According to r²SCAN, a (11-20) film of RbRuF6 (thickness ≈ 8 Å, Br substituted for the outermost F) has a maximum site-projected spin moment of 1.719 Bohr magnetons. At the LDA level, the neutral In vacancy (site 2 of 2) in orthorhombic In3AlAs2Sb2 (#42) (32-atom host supercell) shows a calculated E_LUMO − E_HOMO of 0.000 eV. At the HSE06 level, tetragonal Sr4Nb3O10 (#139) shows a near-Fermi-level density of states (DOS, window half-width ≈ 0.4 eV) of 0.177 states/eV per atom. According to PBEsol, the (100) face of tetragonal K2HgSnSe4 (#121) (12.0 Å thick) has an ionisation energy of 5.62 eV. At the r²SCAN level, the neutral Nb vacancy in tetragonal NbVB (#139) (30-atom host supercell) shows an average outward displacement of the defect's nearest neighbors of 0.076 Å and a largest displacement magnitude among host-lattice atoms of 0.078 Å. According to OFR2, neutral Si on the Ti site in tetragonal Ti2PdSi2 (#127) (30-atom host supercell) has a near-Fermi-level density of states (DOS, window half-width ≈ 0.4 eV) of 0.594 states/eV per atom. According to LDA, Pb replacing Sn in cubic Rh7Sn (#225) (1 out of 4) has a near-Fermi-level density of states (DOS, window half-width ≈ 0.4 eV) of 1.141 states/eV per atom. According to AM05, monoclinic LuLi3Ag2 (#12) (remark: doubtful: it includes the strain energy of another functional's geometry) has a formation energy from the elements of -0.05 eV atom⁻¹. According to r2SCAN+SOC, Bi substituting for Pt in B20 PtAl (P213) (1 in 16) (remark: doubtful: it includes the strain energy of another functional's geometry) has a substitution energy of 5.51 eV. At the HSE06 level, Ga2SbAs (Cmmm) shows a calculated Eg of 0.71 eV. Measurements on GaAs0.5Sb0.5 (alloy, F-43m) find a band gap of 0.81 eV. At the r²SCAN level, Ba2Ir3O9 (I23) shows an a-axis length of 9.479 Å. According to r2SCAN+rVV10, a sheet of monoclinic NaTaOCl4 (#12) (2-layer) (remark: doubtful: the cells may differ in a second way, such as a distortion that only some of them made, so their differences needn't come from the stated change) has a conduction band minimum below the vacuum level of 4.81 eV. At the optPBE-vdW level, In replacing Ti in pseudobrookite MgTi2O5 (1 out of 12) (remark: doubtful: it includes the strain energy of another functional's geometry) shows a substitution energy of 7.38 eV. At the HSE12s level, the (101) face of tetragonal W3RuIr2 (#123) (8.0 Å thick) shows a near-Fermi-level density of states (DOS, window half-width ≈ 0.2 eV) of 0.737 states/eV per atom. At the TASK level, tetragonal AgZnGa (#107) shows a near-Fermi-level density of states (DOS, window half-width ≈ 0.2 eV) of 0.198 states/eV per atom and a mean carrier speed at the Fermi energy of 14.15 10⁵ m/s. At the HSE06 level, the neutral Ge vacancy (site 3 of 9) in monoclinic ordered Ge0.5625Si0.4375 (#8) (supercell size: 48 atoms, chemical potential limit: Si-rich) (remark: doubtful: it includes the strain energy of another functional's geometry) shows a formation enthalpy of 3.77 eV.